Simulation summary

| compound | space group | system | theory | remark | work function [eV] | expt. |
|---|---|---|---|---|---|---|
| (1 1 0)-oriented Ta3Ag2 surface | I4/mmm, No. 139 | 4.7 Å thick film | GGA-PBEsol | - | 4.50 | - |
| (1 0 0)-oriented Au3Ag5 surface | I-4m2, No. 119 | 4.1 Å thick film | HSE06 hybrid DFT | - | 4.58 | - |
| MgLa2P2 | - | (100)-cut slab, ca. 12 Å thick, in the ordered crystal's own setting, outermost La sites occupied by Y | HSE06 hybrid DFT | - | 2.84 | - |
| (0 1 0)-oriented FeSbSe surface | P2_1/c, No. 14 | 9.0 Å thick film | r2SCAN meta-GGA | - | 4.69 | - |
| AuCuIn | I4/mmm | (001) surface, 20.4 Å film | r2SCAN meta-GGA | doubtful | 4.29 | - |
| Sr3Au4Al2 | C2/m | (010) surface, 9.1 Å film | GGA-PBEsol | - | 3.29 | - |
| (1 0 0)-oriented MgNiSi surface | P4/nmm, No. 129 | 9.6 Å thick film | r2SCAN meta-GGA | - | 4.33 | - |
| MgSc3In2 | - | (10-10)-cut slab, around 9 Å thick, {211} surface in the parent cubic setting, substitutional Pb on the outermost In sites | HSE06 hybrid DFT | - | 3.55 | - |
| (1 0 1)-oriented BaSr2In3 surface | P4/mmm, No. 123 | 7.7 Å thick film | v2-sregTM | - | 3.00 | - |
| ordered In0.25Ga0.75Se | - | substitutional Si on the Ga site (SiGa) (site 1 of 3) in a sheet, 16.7% Si doping | r2SCAN meta-GGA | doubtful | 3.92 | - |
| CaCu2GaGe | Imm2 | (010) surface, 12.2 Å film | HSE06 hybrid DFT | - | 3.66 | - |
| (1 1 0)-oriented HfZr4C4N surface | I4/mmm, No. 139 | 7.0 Å thick film | GGA-PBEsol | - | 3.51 | - |
| Al | - | (10-11)-cut slab, ~11 Å thick | HSE06 hybrid DFT | - | 4.12 | - |
| (10-10)-oriented CaLa2Ag6 surface | P6/mmm, No. 191 | 7.1 Å thick film | GGA-PBEsol | - | 3.52 | - |
| (1 0 0)-oriented Pd8InAl2 surface | C2/m, No. 12 | 12.9 Å thick film | r2SCAN+D3(BJ) | - | 4.44 | - |
| HfNb6Mo2 | - | (001) film, about 9 Å thick (on the ordered crystal's own axes), with Ti for the outermost Nb | r2SCAN meta-GGA | - | 3.41 | - |
| (10-11)-oriented Hf3N2 surface | R-3c, No. 167 | 4.6 Å thick film | MS-PBEl | - | 2.92 | - |
| (1 0 1)-oriented Zr4CoAg surface | P4/mcc, No. 124 | 4.1 Å thick film | r2SCAN meta-GGA | - | 3.55 | - |
| (10-10)-oriented Rh2Ga2Ge surface | P-3m1, No. 164 | 3.6 Å thick film | HSE06 hybrid DFT | doubtful | 4.45 | - |
| MnAl2Ge | - | (001)-cut slab, ca. 8 Å thick, in the ordered crystal's own setting, outermost Al sites occupied by Ga | GGA-PBEsol | - | 4.36 | - |
| (1 1 0)-oriented HfNb2Mo surface | P4/mmm, No. 123 | 9.1 Å thick film | HSE06 hybrid DFT | - | 4.44 | - |
| (0 1 0)-oriented PtPdTeSe3 surface | Pc, No. 7 | 18.0 Å thick film | rev-vdW-DF2 | - | 4.79 | - |
| (0001)-oriented hcp Ba surface | P6_3/mmc, No. 194 | 14.2 Å thick film | HSE06 hybrid DFT | - | 2.29 | Ba (Im-3m): work function 2.52 eV (approximate, photoelectric threshold) |
| (1 1 1)-oriented Fe3Sn surface | Pm-3m, No. 221 | 6.5 Å thick film | TM | - | 4.51 | - |
| Mn4CuS8 | F-43m | (001) surface, 9.2 Å film | HSE06 hybrid DFT | not the ground state | 5.79 | - |
| (10-11)-oriented BaMg2Ag2Ga2 surface | R-3m, No. 166 | 7.8 Å thick film | r2SCAN meta-GGA | - | 3.78 | - |
| CrCu8 | I4/mmm | (001) surface, 5.4 Å film | r2SCAN meta-GGA | - | 4.51 | - |
| (11-20)-oriented Pd2Te3 surface | R-3m, No. 166 | 6.0 Å thick film | optB88-vdW | - | 4.84 | - |
| (1 0 0)-oriented Ti3Ge2 surface | P4/mbm, No. 127 | 13.5 Å thick film | GGA-PBEsol | - | 3.97 | - |
| (0 0 1)-oriented Sc2ZnN surface | Cmcm, No. 63 | 8.8 Å thick film | optB88-vdW | - | 2.97 | - |
| (0 0 1)-oriented Ti2NbIn surface | Cmcm, No. 63 | 4.7 Å thick film | HSE12s | doubtful: the cells may differ in a second way, such as a distortion that only some of them made, so their differences needn't come from the stated change | 4.41 | - |
| (1 0 0)-oriented Sc3Pd7 surface | C2/m, No. 12 | 7.0 Å thick film | r2SCAN+SOC | - | 3.65 | - |